Calculated properties

According to rev-vdW-DF2, YClAt2 (R3m, no. 160) has a ΔE_f of -1.62 eV per atom.